Crystal; Space group; System; Functional; Remark; Result; observed
orthorhombic SnGe2; Pnnm, #58; -; LDA; -; density of states within about 0.2 eV of the Fermi level 0.461 states/eV per atom; -
AlB2PAs2; Imm2; +1.2% uniaxial strain along [010]; r²SCAN; without LO-TO splitting; highest zone-center phonon frequency 686 cm⁻¹; -
monoclinic In3Na2Br2Cl3; Cm, #8; -; HSE06; doubtful: it includes the strain energy of another functional's geometry; energy of mixing from Na2In3Br5 and Na2In3Cl5 in the C2/m structure 1.396 meV/atom; -
tetragonal Al6CuBa; P4/mmm, #123; -; BLYP; doubtful: it includes the strain energy of another functional's geometry; formation energy -0.33 eV per atom; -
SnZnTe2; R3m; -; rev-vdW-DF2; -; lowest optical phonon at the zone centre (negative if imaginary) 30.90 cm⁻¹; -
KTlH2I4; I422; -; PBEsol; -; "shear modulus (Hill average) 6.38 GPa; Young's modulus (Hill average) 16.51 GPa; elastic constant C11 26.13 GPa; elastic constant C12 14.10 GPa; elastic constant C13 8.55 GPa"; -
ilmenite-type NbLiO3; R-3, #148; -; QSGW; -; calculated smallest direct gap 6.994 eV; NbLiO3 (R3c): smallest direct gap 4.3 eV (single crystal, 298 K, direct transition)
tetragonal AlGaY3N5; I4mm, #107; -; HSE06; -; mean electron effective mass 0.18 electron masses; -
tetragonal Al2GaP3; I-4m2, #119; +1% biaxial strain in the (001) plane; GFN1-xTB (tight binding); -; "energy relative to the unstrained cell 1.358 meV/atom; mean in-plane stress, positive in tension 0.992 GPa"; -
YAgS2; P2/m; -; TASK; -; hole mass (harmonic mean over directions) 0.496 m_e; -
monoclinic ordered MgSe0.75Te0.25; Cm, #8; +1% uniaxial strain along [010]; LDA; -; volume 27.7 Å³ per atom; -
orthorhombic MgCaSrAsP; Cmc21, #36; -; r²SCAN; -; calculated band gap 1.35 eV; -